[r2SCAN meta-GGA] Ba2 Cd1 O2 S2 Zn1 (112̄0) surface (P3m1), film thickness 8.2 Å: EA = 1.8 eV
[GGA-PBEsol] Mg1 N2 Zr1 (101) surface (I4₁/amd), film thickness 4.0 Å: EA = 2.4 eV
[HSE06+D3] Sb2S3 (P21/c), sheet, 2 layers: EA = 3.6 eV
[GGA-PBEsol] Zn2TaN3 (Cmc21), (100) surface, 14.6 Å film: EA = 3.6 eV
[r2SCAN meta-GGA] perovskite NaCoF₃ (100) surface, film thickness 11.2 Å (remark: not the ground state): EA = 3.9 eV
[HSE06 hybrid DFT] ordered Na₀.₈Li₀.₂I (010) surface (Immm), film thickness 12.7 Å: EA = 1.9 eV
[r2SCAN meta-GGA] ordered W₀.₄Mo₀.₆Se₂, P_Se (site 2 of 5) in a sheet, substitution level 1/20: EA = 5.3 eV
[HSE06 hybrid DFT] As3 Ga2 In3 Sb2 (100) surface (Imm2), film thickness 4.3 Å: EA = 3.8 eV
[HSE12s+SOC] In7GaSe8 (Cm), sheet, 2 layers (remark: doubtful): EA = 4.2 eV
[r²SCAN+SOC] I5 In4 Rb1 (100) surface (I4/m), film thickness 10.9 Å: EA = 2.6 eV
[HSE06+D3] Pd2 Se3 (Cmcm), sheet, 3-layer: EA = 4.3 eV
[HSEsol] Bi2 Br1 I1 O2, I_Br⁰ in a sheet, 24 atoms per supercell (remark: doubtful): EA = 4.8 eV
[r2SCAN meta-GGA] Ag3 F7 Mn1, (010) film, about 11 Å thick, orientation given in the ordered crystal's axes, with sodium in place of the outermost silver: EA = 4.4 eV
[vdW-DF2] NaF3 (R-3m), (11-20) surface, 7.4 Å film: EA = 6.9 eV
[HSE12] Bi1 Ca1 I1 O2 (110) surface (Cmcm), film thickness 5.2 Å: EA = 1.5 eV
[GGA-PBEsol] Ga1 O2 Tl1 (010) surface (Ima2), film thickness 8.0 Å: EA = 2.8 eV